Computed values

| Compound | Functional | Spectral position of the reflectivity minimum [nm] | Reflectance at the dip minimum [%] |
|---|---|---|---|
| Ni3Sn-type Mg$_{3}$Cd | r²SCAN | 700 | 82 |